1. θ-CuAl2: r²SCAN + Boltzmann transport (remark: this method missed its lab check) electron-phonon resistivity at 673 K along [100] 13.4 μΩ cm, ρph along the c axis at 673 K 12.8 μΩ cm, phonon-limited electrical resistivity at 673 K, averaged over directions 13.2 μΩ cm
2. ZrNi2Si2 in I4/mmm: r²SCAN + spin-orbit coupling + Boltzmann transport (remark: the same calculation in r2SCAN missed its lab check) electron-phonon resistivity at 673 K along [100] 39.0 μΩ cm, ρph along the c axis at 673 K 21.2 μΩ cm, phonon-limited electrical resistivity at 673 K, averaged over directions 30.5 μΩ cm